First-principles data

[r2SCAN meta-GGA] In-Ga-O in the amorphous phase (In:Ga at. ratio 3:1), In atom (neighbours O at 2.09, 2.13, 2.19, 2.28, 2.36 and 2.38 Å; nearest metal In at 3.10 Å; 4.92 Å from the defect) at an O vacancy (charge +1; the missing O was bonded to 1 In and 2 Ga; nearest metals Ga at 1.7 Å, In at 2.1 Å, Ga at 2.1 Å, Ga at 3.2 Å and In at 3.2 Å) (remark: a learned potential made the glass; this form is never the stable one in HSE06): net s spin on the atom (in its PAW sphere) = 0.003 electrons, net p spin on the atom (in its PAW sphere) = 0.002 electrons, net d spin on the atom (in its PAW sphere) = 0.000 electrons
[r2SCAN meta-GGA] In-Zn-O in the amorphous phase (In:Zn at. ratio 1:3), O atom (neighbours Zn at 1.97 Å (which has 4 O), Zn at 2.03 Å (4 O), In at 2.19 Å (5 O), In at 2.39 Å (6 O); H at 2.18 Å; 2.18 Å from the defect) at interstitial H (charge 0; as H on metal; nearest metals Zn at 1.7 Å, Zn at 1.9 Å, In at 2.1 Å, In at 2.7 Å and Zn at 3.1 Å) (remark: a learned potential made the glass; the structure isn't a minimum in HSE06; this form is never the stable one in HSE06): net s spin on the atom (in its PAW sphere) = 0.005 electrons, net p spin on the atom (in its PAW sphere) = 0.121 electrons
[HSE06 on r2SCAN geometries] a-In–Ga–Zn–O with cation ratio In:Ga:Zn = 5:1:3, Zn atom (neighbours O at 1.89, 2.03 and 2.24 Å; nearest metal Zn at 2.93 Å; 1.79 Å from the defect) with the most spin in its sphere at an O vacancy (charge +1; the missing O was bonded to 3 In and 1 Zn; nearest metals Zn at 1.8 Å, In at 2.2 Å, In at 2.3 Å, In at 2.5 Å and In at 3.6 Å) (remark: a learned potential made the glass; it may ionize in a larger cell; this form is never the stable one in HSE06): net s spin on the atom (in its PAW sphere) = 0.088 electrons, net p spin on the atom (in its PAW sphere) = 0.050 electrons, net d spin on the atom (in its PAW sphere) = -0.001 electrons
[LAK on r2SCAN geometries] a-InGaZnO₄ at a low density of 4.75 g/cm³, In atom (neighbours O at 2.14, 2.14, 2.15, 2.19, 2.23 and 2.48 Å; nearest metal Ga at 3.09 Å; 3.83 Å from the defect) at an O vacancy holding one H (charge 0; as H on metal; the missing O was bonded to 2 Ga and 1 Zn; nearest metals Zn at 1.7 Å, Ga at 1.7 Å, Ga at 2.7 Å, Ga at 3.6 Å and In at 3.8 Å) (remark: a learned potential made the glass; it may ionize in a larger cell; this form is never the stable one in HSE06): net s spin on the atom (in its PAW sphere) = 0.005 electrons, net p spin on the atom (in its PAW sphere) = 0.002 electrons, net d spin on the atom (in its PAW sphere) = 0.001 electrons
[LAK on r2SCAN geometries] Ga-Zn-O in the amorphous phase (Ga:Zn at. ratio 1:5), O atom (neighbours Ga at 1.85 Å (which has 4 O), Zn at 1.90 Å (3 O), Zn at 1.98 Å (4 O); 3.45 Å from the defect) at an O vacancy holding one H (charge 0; as H on metal; the missing O was bonded to 4 Zn; nearest metals Zn at 1.9 Å, Zn at 1.9 Å, Zn at 1.9 Å, Zn at 2.7 Å and Zn at 2.9 Å) (remark: a learned potential made the glass; it may ionize in a larger cell; this form is never the stable one in HSE06): net s spin on the atom (in its PAW sphere) = 0.007 electrons, net p spin on the atom (in its PAW sphere) = 0.065 electrons
[r2SCAN meta-GGA] a-In–Ga–Zn–O with cation ratio In:Ga:Zn = 1:3:2, O atom (neighbours Ga at 1.83 Å (which has 3 O), Ga at 1.86 Å (4 O), Zn at 1.94 Å (4 O); 3.04 Å from the defect) at an O vacancy (charge +1; the missing O was bonded to 3 Ga; nearest metals Ga at 1.9 Å, Ga at 1.9 Å, Ga at 2.1 Å, Ga at 3.5 Å and Ga at 3.6 Å) (remark: a learned potential made the glass; this form is never the stable one in HSE06): net s spin on the atom (in its PAW sphere) = 0.006 electrons, net p spin on the atom (in its PAW sphere) = 0.049 electrons
[LAK on r2SCAN geometries] amorphous In-Ga-Zn oxide (In:Ga:Zn = 1:1:2), In atom (neighbours O at 2.09, 2.16, 2.16, 2.31 and 2.57 Å; nearest metal Ga at 3.18 Å; 2.05 Å from the defect) with the most spin in its sphere at an O vacancy holding one H (charge 0; as H on metal; the missing O was bonded to 1 In, 1 Ga and 2 Zn; nearest metals In at 2.0 Å, In at 2.0 Å, Zn at 2.1 Å, Ga at 2.6 Å and Zn at 3.3 Å) (remark: a learned potential made the glass; it may ionize in a larger cell; this form is never the stable one in HSE06): net s spin on the atom (in its PAW sphere) = 0.069 electrons, net p spin on the atom (in its PAW sphere) = 0.044 electrons, net d spin on the atom (in its PAW sphere) = 0.009 electrons
[r2SCAN meta-GGA] amorphous In-Ga oxide (In:Ga = 1:5), In atom (neighbours O at 2.09, 2.12, 2.18, 2.23 and 2.28 Å; nearest metal Ga at 3.13 Å; 6.49 Å from the defect) at an O vacancy holding one H (charge 0; as H on metal; the missing O was bonded to 3 Ga; nearest metals Ga at 1.7 Å, Ga at 1.8 Å, Ga at 2.2 Å, Ga at 3.4 Å and Ga at 3.5 Å) (remark: a learned potential made the glass; it may ionize in a larger cell; this form is never the stable one in HSE06): net s spin on the atom (in its PAW sphere) = 0.007 electrons, net p spin on the atom (in its PAW sphere) = 0.001 electrons, net d spin on the atom (in its PAW sphere) = 0.001 electrons
[HSE06 on r2SCAN geometries] amorphous Ga-Zn oxide (Ga:Zn = 2:1), O atom (neighbours Ga at 1.85 Å (which has 3 O), Ga at 1.87 Å (4 O), Ga at 1.99 Å (5 O); 3.48 Å from the defect) at an O vacancy (charge +1; the missing O was bonded to 2 Ga and 1 Zn; nearest metals Ga at 1.8 Å, Zn at 2.4 Å, Ga at 3.0 Å, Ga at 3.1 Å and Ga at 3.2 Å) (remark: a learned potential made the glass; this form is never the stable one in HSE06): net s spin on the atom (in its PAW sphere) = 0.007 electrons, net p spin on the atom (in its PAW sphere) = 0.046 electrons
[r2SCAN meta-GGA] In-Ga-O in the amorphous phase (In:Ga at. ratio 1:1), Ga atom (neighbours O at 1.81, 1.84, 1.85 and 1.89 Å; nearest metal Ga at 3.08 Å; 4.64 Å from the defect) at an O vacancy (charge +1; the missing O was bonded to 3 Ga; nearest metals Ga at 2.0 Å, Ga at 2.0 Å, Ga at 2.4 Å, In at 3.4 Å and Ga at 3.7 Å) (remark: a learned potential made the glass; it may ionize in a larger cell; this form is never the stable one in HSE06): net s spin on the atom (in its PAW sphere) = 0.007 electrons, net p spin on the atom (in its PAW sphere) = 0.005 electrons, net d spin on the atom (in its PAW sphere) = 0.001 electrons
[HSE06 on r2SCAN geometries] amorphous In-Zn oxide (In:Zn = 1:1), In atom (neighbours O at 2.06, 2.08 and 2.23 Å; nearest metal In at 3.13 Å; 1.88 Å from the defect) with the most spin in its sphere at an O vacancy (charge +1; the missing O was bonded to 3 In; nearest metals In at 1.9 Å, In at 2.1 Å, In at 2.7 Å, Zn at 3.0 Å and Zn at 3.3 Å) (remark: a learned potential made the glass; this form is never the stable one in HSE06): net s spin on the atom (in its PAW sphere) = 0.079 electrons, net p spin on the atom (in its PAW sphere) = 0.072 electrons, net d spin on the atom (in its PAW sphere) = 0.006 electrons
[LAK on r2SCAN geometries] Ga-Zn-O in the amorphous phase (Ga:Zn at. ratio 1:1), O atom (neighbours Ga at 1.84 Å (which has 4 O), Zn at 1.86 Å (3 O), Zn at 1.87 Å (4 O); 2.8 Å from the defect) at interstitial H (charge 0; as H on metal; nearest metals Zn at 1.8 Å, Zn at 1.9 Å, Zn at 3.0 Å, Ga at 3.2 Å and Zn at 3.3 Å) (remark: a learned potential made the glass; the structure isn't a minimum in HSE06; this form is never the stable one in HSE06): net s spin on the atom (in its PAW sphere) = 0.002 electrons, net p spin on the atom (in its PAW sphere) = 0.089 electrons
[HSE06 on r2SCAN geometries] Ga-Zn-O in the amorphous phase (Ga:Zn at. ratio 1:2), Zn atom (neighbours O at 1.89, 1.95 and 1.96 Å; nearest metal Ga at 2.94 Å; 3.89 Å from the defect) at an O vacancy (charge +1; the missing O was bonded to 1 Ga and 3 Zn; nearest metals Ga at 1.9 Å, Zn at 2.2 Å, Zn at 2.3 Å, Zn at 2.5 Å and Zn at 3.5 Å) (remark: a learned potential made the glass; it may ionize in a larger cell; this form is never the stable one in HSE06): net s spin on the atom (in its PAW sphere) = 0.006 electrons, net p spin on the atom (in its PAW sphere) = 0.002 electrons, net d spin on the atom (in its PAW sphere) = 0.000 electrons
[r2SCAN meta-GGA] amorphous-phase Ga₂O₃, O atom (neighbours Ga at 1.79 Å (which has 4 O), Ga at 1.86 Å (3 O), Ga at 1.89 Å (4 O); 2.98 Å from the defect) at an O vacancy (charge +1; the missing O was bonded to 3 Ga; nearest metals Ga at 1.8 Å, Ga at 2.1 Å, Ga at 3.0 Å, Ga at 3.2 Å and Ga at 3.3 Å) (remark: a learned potential made the glass; this form is never the stable one in HSE06): net s spin on the atom (in its PAW sphere) = 0.005 electrons, net p spin on the atom (in its PAW sphere) = 0.037 electrons
[HSE06 on r2SCAN geometries] a-In–Ga–Zn–O with cation ratio In:Ga:Zn = 1:2:1, In atom (neighbours O at 2.08, 2.12, 2.12, 2.18 and 2.23 Å; nearest metal Ga at 2.92 Å; 4.0 Å from the defect) at an O vacancy (charge +1; the missing O was bonded to 1 In, 1 Ga and 1 Zn; nearest metals In at 1.9 Å, Zn at 2.0 Å, Ga at 2.6 Å, Ga at 3.7 Å and Ga at 3.9 Å) (remark: a learned potential made the glass; this form is never the stable one in HSE06): net s spin on the atom (in its PAW sphere) = 0.001 electrons, net p spin on the atom (in its PAW sphere) = 0.000 electrons, net d spin on the atom (in its PAW sphere) = 0.000 electrons
[HSE06 on r2SCAN geometries] amorphous In-Ga-Zn oxide (In:Ga:Zn = 2:1:1), O atom (neighbours Zn at 1.99 Å (which has 4 O), In at 2.16 Å (6 O), In at 2.19 Å (5 O), Ga at 2.21 Å (5 O); 3.92 Å from the defect) at an O vacancy holding one H (charge 0; as H on metal; the missing O was bonded to 3 In and 1 Zn; nearest metals In at 1.8 Å, Zn at 2.1 Å, In at 2.2 Å, In at 2.4 Å and Ga at 3.3 Å) (remark: a learned potential made the glass; it may ionize in a larger cell; this form is never the stable one in HSE06): net s spin on the atom (in its PAW sphere) = 0.009 electrons, net p spin on the atom (in its PAW sphere) = 0.079 electrons
[LAK on r2SCAN geometries] a-In–Ga–Zn–O with cation ratio In:Ga:Zn = 3:1:2, H atom (neighbours Zn at 1.68 Å (which has 3 O), Zn at 1.79 Å (4 O); nearest O at 2.58 and 2.59 Å) at interstitial H (charge 0; as H on metal; nearest metals Zn at 1.7 Å, Zn at 1.8 Å, Zn at 3.0 Å, In at 3.6 Å and In at 3.7 Å) (remark: a learned potential made the glass; the structure isn't a minimum in HSE06; this form is never the stable one in HSE06): net s spin on the atom (in its PAW sphere) = 0.082 electrons
[HSE06 on r2SCAN geometries] a-In–Ga–Zn–O with cation ratio In:Ga:Zn = 2:3:1, Ga atom (neighbours O at 1.82, 1.83 and 1.86 Å; nearest metal Ga at 3.03 Å; 1.84 Å from the defect) with the most spin in its sphere at an O vacancy (charge +1; the missing O was bonded to 1 In and 2 Ga; nearest metals Ga at 1.8 Å, In at 1.9 Å, Ga at 2.8 Å, Ga at 3.2 Å and Ga at 3.6 Å) (remark: a learned potential made the glass; this form is never the stable one in HSE06): net s spin on the atom (in its PAW sphere) = 0.058 electrons, net p spin on the atom (in its PAW sphere) = 0.085 electrons, net d spin on the atom (in its PAW sphere) = 0.010 electrons
[r2SCAN meta-GGA] a-In–Ga–Zn–O with cation ratio In:Ga:Zn = 3:1:1, O atom (neighbours Ga at 1.85 Å (which has 3 O), Ga at 1.89 Å (4 O), In at 2.24 Å (4 O); 2.6 Å from the defect) at an O vacancy holding one H (charge 0; as H on metal; the missing O was bonded to 2 In, 1 Ga and 1 Zn; nearest metals In at 2.0 Å, In at 2.1 Å, In at 2.5 Å, Zn at 2.6 Å and Ga at 3.2 Å) (remark: a learned potential made the glass; this form is never the stable one in HSE06): net s spin on the atom (in its PAW sphere) = 0.006 electrons, net p spin on the atom (in its PAW sphere) = 0.044 electrons
[HSE06 on r2SCAN geometries] In-Zn-O in the amorphous phase (In:Zn at. ratio 1:5), O atom (neighbours Zn at 1.97 Å (which has 4 O), Zn at 2.05 Å (4 O), Zn at 2.07 Å (4 O), In at 2.18 Å (3 O); 2.74 Å from the defect) at an O vacancy holding one H (charge 0; as H on metal; the missing O was bonded to 1 In and 2 Zn; nearest metals In at 1.7 Å, Zn at 2.2 Å, Zn at 2.5 Å, Zn at 2.6 Å and Zn at 3.1 Å) (remark: a learned potential made the glass; this form is never the stable one in HSE06): net s spin on the atom (in its PAW sphere) = 0.004 electrons, net p spin on the atom (in its PAW sphere) = 0.075 electrons
[LAK on r2SCAN geometries] a-In–Ga–Zn–O with cation ratio In:Ga:Zn = 5:1:6, In atom (neighbours O at 2.06, 2.07, 2.13, 2.24 and 2.26 Å; nearest metal Zn at 3.00 Å; 4.82 Å from the defect) at an O vacancy (charge +1; the missing O was bonded to 2 In and 2 Zn; nearest metals In at 2.0 Å, Zn at 2.0 Å, In at 2.5 Å, Zn at 2.7 Å and Zn at 3.1 Å) (remark: a learned potential made the glass; it may ionize in a larger cell; this form is never the stable one in HSE06): net s spin on the atom (in its PAW sphere) = 0.006 electrons, net p spin on the atom (in its PAW sphere) = 0.002 electrons, net d spin on the atom (in its PAW sphere) = 0.000 electrons
[r2SCAN meta-GGA] a-In–Ga–Zn–O with cation ratio In:Ga:Zn = 1:3:6, Ga atom (neighbours O at 1.81, 1.82 and 1.82 Å; nearest metal Ga at 2.78 Å; 1.75 Å from the defect) at an O vacancy (charge +1; the missing O was bonded to 2 Ga and 1 Zn; nearest metals Ga at 1.7 Å, Ga at 1.8 Å, Zn at 2.6 Å, Zn at 3.2 Å and Ga at 3.3 Å) (remark: a learned potential made the glass; this form is never the stable one in HSE06): net s spin on the atom (in its PAW sphere) = 0.037 electrons, net p spin on the atom (in its PAW sphere) = 0.080 electrons, net d spin on the atom (in its PAW sphere) = 0.013 electrons
[r2SCAN meta-GGA] amorphous In-Ga-Zn oxide (In:Ga:Zn = 2:1:2), O atom (neighbours Ga at 1.85 Å (which has 4 O), Zn at 2.02 Å (4 O), In at 2.23 Å (4 O), In at 2.34 Å (6 O); 2.58 Å from the defect) at an O vacancy (charge +1; the missing O was bonded to 1 In, 1 Ga and 1 Zn; nearest metals In at 2.1 Å, Zn at 2.2 Å, Ga at 2.5 Å, Zn at 3.4 Å and Zn at 3.5 Å) (remark: a learned potential made the glass; it may ionize in a larger cell; this form is never the stable one in HSE06): net s spin on the atom (in its PAW sphere) = 0.006 electrons, net p spin on the atom (in its PAW sphere) = 0.050 electrons
[LAK on r2SCAN geometries] a-In–Ga–Zn–O with cation ratio In:Ga:Zn = 10:1:1, O atom (neighbours In at 2.11 Å (which has 3 O), In at 2.19 Å (6 O), In at 2.21 Å (6 O), In at 2.33 Å (6 O); 3.4 Å from the defect) at an O vacancy (charge +1; the missing O was bonded to 3 In and 1 Zn; nearest metals In at 2.2 Å, In at 2.2 Å, Zn at 2.7 Å, In at 2.8 Å and Zn at 3.7 Å) (remark: a learned potential made the glass; this form is never the stable one in HSE06): net s spin on the atom (in its PAW sphere) = 0.004 electrons, net p spin on the atom (in its PAW sphere) = 0.054 electrons